First-principles data

Task: estimate the r2SCAN meta-GGA result for interstitial B at the coincidence interface of Al3Sc(111) with N-terminated WC-type TaN(0001) (one solute atom per 0.87 nm², matched at 1:4 surface cells, rotated by 0°, TaN strained by -1.6% and -1.6%) (remark: not checked against measurements; an idealized interface, with no sites tried inside the TaN; the conductor would break within itself first; the fracture surfaces are metastable).
Answer: free-surface segregation energy from an interstitial site in bulk Al3Sc (negative if bound) (solute on the Al3Sc fracture surface) -1.09 eV